Calculated properties

According to r2SCAN ΔSCF on r2SCAN+rVV10 geometries, a surface Ta atom (bonded to 9 Ta, and to O and N of the adsorbate; 0.2 Å above the adsorbate-free surface's top heavy atom) beside reacted NO (split into N (on Ta) and O (on Ta)) on adsorbate-free Ta (110) facet (at a coverage of 0.81/nm²) (remark: other products may be lower) has a Ta 4f7/2 core-level binding energy relative to E_F (calibrated against one experimental peak) of 22.45 eV, a Ta 4f7/2 chemical shift referenced to the substrate's own Ta 4f7/2 line of 0.88 eV, an initial-state term of ΔE_B(Ta 4f7/2) relative to the substrate line of 0.85 eV and a final-state contribution to the Ta 4f7/2 core-level shift relative to the substrate peak of 0.03 eV.

According to r2SCAN ΔSCF on r2SCAN+rVV10 geometries, a surface Ta atom (bonded to 5 N, and to O of the adsorbate; 0.6 Å below the adsorbate-free surface's top heavy atom; one of 3 alike) beside intact adsorbed Si(OEt)4 on structurally distorted (100)-oriented cubic TaN with a bare surface (at a coverage of 0.65/nm²) (remark: its lab check passed, but had no case like this; the thin slab distorts; the surface is metastable, as it has a lower form; the slab is probably too thin, so it may be 0.4 eV off; its calibration, in a metal, may not carry over) has a Ta 4f7/2 core-level binding energy relative to E_F (calibrated against one experimental peak) of 23.97 eV.